## Ge, N_Ge defect, global-minimum configuration found for each charge state
HSE06 hybrid DFT results
transition level above valence band (+1/0): 0.24 eV
pressure coefficient of the transition level's height above the valence band (+1/0): 13 meV/GPa
pressure coefficient of the transition level's depth below the conduction band (+1/0): 39 meV/GPa

## monoclinic HfO2 [P21/c], interstitial F, net spin 1 μB at charge 0 and 0 μB at charge -1, in a metastable form at charge -1
DD-r2SCAN results
transition level above valence band (0/-1): 2.20 eV
transition level below conduction band (0/-1): 4.38 eV

## Si, Ca_i defect, net magnetization 0 μB (q = +2), 1 μB (q = +1)
r2SCAN meta-GGA results
remark: depends on the cell's size; this method missed its lab check
transition level above valence band (+2/+1): 0.55 eV
transition level below conduction band (+2/+1): 0.22 eV

## tetragonal ZrO2, Mo_Zr defect
DD-RSH-CAM results
remark: less sure for a partly filled d or f shell; a charge may not be stable
transition level above valence band (0/-1): 5.45 eV
transition level below conduction band (0/-1): 1.21 eV
transition level above valence band (-1/-2): 5.68 eV
transition level below conduction band (-1/-2): 0.99 eV

## N on O's site in amorphous In-Zn oxide (In:Zn = 2:1), at an O site originally bonded to In at 2.07 Å, In at 2.15 Å, In at 2.23 Å, In at 2.52 Å
r2SCAN meta-GGA results
remark: a learned potential made the glass; not checked against measurements, and a related check on crystals missed; one site in one model
transition level above valence band (+1/-1): 0.91 eV

## GaN, Ni_Ga defect
r2SCAN with HSE06 band edges results
remark: less sure for a partly filled d or f shell; the host's gap may be too narrow; this method missed its lab check
transition level above valence band (0/-1): 2.12 eV
transition level below conduction band (0/-1): 1.09 eV

## Zn_Sn in free-standing monolayer 1T-SnSe2
r2SCAN+rVV10 + spin-orbit coupling results
remark: one charge is never the lowest in HSE06 (negative U); such values missed their lab check
transition level above valence band (0/-1): 1.05 eV
transition level below conduction band (0/-1): 0.02 eV
transition level relative to the vacuum level (0/-1): -5.24 eV
transition level above valence band (-1/-2): 1.27 eV
transition level below conduction band (-1/-2): -0.19 eV
transition level relative to the vacuum level (-1/-2): -5.03 eV

## beta-Ga2O3, Hf_Ga defect, Wyckoff letter i, multiplicity 4, bonded to 6 O, mean bond length 2.00 Å
DD-RSH-CAM + a hydrogenic model with r2SCAN's band mass results
remark: spin-orbit coupling matters here, and is left out; less sure for a partly filled d or f shell; the host's gap may be too wide; this method missed its lab check
transition level above valence band (+1/0): 5.71 eV
transition level below conduction band (+1/0): 0.03 eV

## bixbyite Y2O3, C_O defect
r2SCAN with HSE06 band edges results
remark: the host's gap may be too narrow
transition level above valence band (+2/0): 2.97 eV
transition level below conduction band (+2/0): 2.69 eV
transition level above valence band (0/-1): 3.42 eV
transition level below conduction band (0/-1): 2.23 eV
transition level above valence band (-1/-2): 4.20 eV
transition level below conduction band (-1/-2): 1.45 eV

## W on Se's site in free-standing monolayer WSe2 (2H) under 2% biaxial tension
rev-vdW-DF2 results
remark: such values missed their lab check
transition level above valence band (+2/+1): -0.42 eV
transition level below conduction band (+2/+1): 1.78 eV
transition level relative to the vacuum level (+2/+1): -5.82 eV
transition level above valence band (+1/0): 0.34 eV
transition level below conduction band (+1/0): 1.03 eV
transition level relative to the vacuum level (+1/0): -5.06 eV

## N on O's site in amorphous In-Ga-Zn oxide (In:Ga:Zn = 3:2:1), at an O site originally bonded to Ga at 1.98 Å, Ga at 2.11 Å, In at 2.12 Å, In at 2.19 Å
r2SCAN meta-GGA results
remark: a learned potential made the glass; not checked against measurements, and a related check on crystals missed; one site in one model
transition level above valence band (+1/-1): 0.45 eV

## cubic La2O3, Bi_La defect, substitutional site 8a, coordination number 6 with O ligands, mean bond length at the site 2.45 Å
r2SCAN with HSE06 band edges results
remark: spin-orbit coupling matters here, and is left out; r2SCAN misplaces the host's 4f levels; the host's gap may be too narrow
transition level above valence band (+2/0): 1.57 eV
transition level below conduction band (+2/0): 3.35 eV
transition level above valence band (0/-2): 3.90 eV
transition level below conduction band (0/-2): 1.02 eV

## ordered GeSe0.75S0.25 [#2], C_Ge defect, chemically ordered alloy, 2i site, 3 Se neighbors, mean bond length 2.55 Å
G₀W₀@r2SCAN + r2SCAN+rVV10 relaxation energies results
remark: not converged with the cell's size; not checked against measurements
transition level above valence band (+1/0): 0.62 eV

## α-quartz SiO2, (As_Si + V_O) complex, spin magnetic moments of 1 and 0 μB in charge states +2 and +1, respectively, metastable in charge state +2
r2SCAN meta-GGA results
remark: one charge would lose its carrier to a band; this method missed its lab check
transition level above valence band (+2/+1): -0.35 eV
transition level below conduction band (+2/+1): 6.95 eV

## ZnO, (Si_Zn + V_Zn) complex, global-minimum configuration found for each charge state
HSE06 hybrid DFT results
remark: not checked against measurements
transition level above valence band (+1/0): 0.57 eV
pressure coefficient of the transition level's height above the valence band (+1/0): -17 meV/GPa
pressure coefficient of the transition level's depth below the conduction band (+1/0): 33 meV/GPa

## InAs, Pt_i defect
DD-RSH-CAM results
remark: a lower state may be missing; spin-orbit coupling matters here, and is left out; less sure for a partly filled d or f shell; this method missed its lab check
transition level above valence band (+1/0): 0.26 eV
transition level below conduction band (+1/0): 0.27 eV

## 4H-SiC [#186], Cu_Si defect, h configuration on the Si sublattice, M(q = 0) = 3 μ_B, M(q = -1) = 2 μ_B
DD-r2SCAN results
transition level above valence band (0/-1): 1.40 eV
transition level below conduction band (0/-1): 2.11 eV

## bixbyite In2O3 [Ia-3], vacancy of In, on the In site with 6 O neighbours at a mean 2.19 Å, net spin 0 μB at charge -1 and 1 μB at charge -2, in a metastable form at charge -1
HSE06 hybrid DFT results
remark: one charge is never the lowest (negative U); a lower electronic state was found; the host itself traps this carrier about as well
transition level above valence band (-1/-2): 0.09 eV
transition level below conduction band (-1/-2): 2.51 eV

## β-Si3N4 [P63/m], interstitial Fe, net spin 2 μB at charge 0 and 3 μB at charge -1, in a metastable form at charge 0
HSE06 hybrid DFT results
remark: a lower electronic state was found
transition level above valence band (0/-1): 2.77 eV
transition level below conduction band (0/-1): 3.00 eV

## additional Zn atom in organosilicate glass (SiCOH) containing one CH3 group for every three Si, ground-state site in each structural model, averaged over models
DD-PBE0 on r2SCAN geometries results
remark: not checked against measurements; the glass is a bond-switching model
transition level above valence band (+2/+1): 4.63 eV
transition level above valence band (+1/0): 4.67 eV

## Ti_S (inner site) in free-standing monolayer TiS3
rev-vdW-DF2 results
remark: a carrier spreads over the cell; such values missed their lab check
transition level above valence band (+2/+1): -0.47 eV
transition level below conduction band (+2/+1): 0.77 eV
transition level relative to the vacuum level (+2/+1): -6.05 eV

## WO3 [#14], Ta_W defect
DD-RSH-CAM results
remark: spin-orbit coupling matters here, and is left out; less sure for a partly filled d or f shell; the carriers may be the host's own; a charge may not be stable; this method missed its lab check
transition level above valence band (+3/+2): 0.94 eV
transition level below conduction band (+3/+2): 2.95 eV

## ordered Sc0.125Al0.875N [#8], Cl_N defect, ordered alloy, Wyckoff position 2a, coordinated by 4 Al at an average distance of 1.94 Å
HSE06 hybrid DFT results
remark: not converged with the cell's size; the host's gap may be too narrow
transition level above valence band (0/-1): 5.23 eV
transition level below conduction band (0/-1): 0.15 eV

## Ge_Se in free-standing monolayer 1T-PtSe2
dielectric-dependent range-separated hybrid r2SCAN results
remark: an unsure charge correction; such values missed their lab check
transition level above valence band (-1/-2): 2.64 eV
transition level below conduction band (-1/-2): -0.17 eV
transition level relative to the vacuum level (-1/-2): -3.80 eV

## C on B's site beside an adatom of H in free-standing monolayer h-BN
dielectric-dependent range-separated hybrid r2SCAN results
remark: the same atoms are lower as another defect; one charge is never the lowest in HSE06 (negative U); such values missed their lab check
transition level above valence band (+2/+1): 0.81 eV
transition level relative to the vacuum level (+2/+1): -7.03 eV

## interstitial Co inside the layer in free-standing monolayer 2H-MoSe2
dielectric-dependent range-separated hybrid r2SCAN results
remark: the same atoms are lower as another defect; such values missed their lab check
transition level above valence band (+1/0): 0.41 eV
transition level below conduction band (+1/0): 2.02 eV
transition level relative to the vacuum level (+1/0): -5.57 eV
transition level above valence band (0/-1): 1.61 eV
transition level below conduction band (0/-1): 0.83 eV
transition level relative to the vacuum level (0/-1): -4.38 eV

## α-Al2O3 [R-3c], interstitial Co, net spin 3 μB at charge +2 and 2 μB at charge +1
r2SCAN meta-GGA results
remark: this method missed its lab check
transition level above valence band (+2/+1): 2.60 eV
transition level below conduction band (+2/+1): 4.55 eV

## ZnGaInO4 [#10], W_Ga defect, cation-ordered cell, M = 0 μB at charge +3, M = 1 μB at charge +2
HSE06 hybrid DFT results
transition level above valence band (+3/+2): 2.24 eV
transition level below conduction band (+3/+2): 0.78 eV

## ordered Ge0.25Si0.75 [#115], C_i defect, atomically ordered alloy
r2SCAN with HSE06 band edges results
remark: a lower state may be missing; this method missed its lab check
transition level above valence band (+1/0): 0.25 eV
transition level below conduction band (+1/0): 0.67 eV

## Bi_ad on free-standing ML 2H-MoTe2
r2SCAN+rVV10 results
remark: such values missed their lab check
transition level above valence band (+1/0): 0.21 eV
transition level below conduction band (+1/0): 0.97 eV
transition level relative to the vacuum level (+1/0): -4.87 eV
transition level above valence band (0/-1): 1.40 eV
transition level below conduction band (0/-1): -0.23 eV
transition level relative to the vacuum level (0/-1): -3.67 eV

## α-Sb2Te3, N_i defect
r2SCAN+rVV10 with HSE06 band edges results
remark: an unsure finite-size correction; a lower state may be missing; spin-orbit coupling matters here, and is left out; a charge may not be stable; this method missed its lab check
transition level above valence band (-1/-3): 0.29 eV
transition level below conduction band (-1/-3): 0.14 eV

## O interstitial in amorphous In-Ga-O (In:Ga = 2:1), at a site where it rests at charge 0 as a peroxide ion, with O bonded to In at 2.18 Å, In at 2.23 Å, In at 2.26 Å, and O bonded to In at 2.17 Å, In at 2.43 Å, In at 2.56 Å
HSE06 hybrid DFT results
remark: a learned potential made the glass; not checked against measurements, and a related check on crystals missed; one site in one model
transition level above valence band (0/-2): 1.79 eV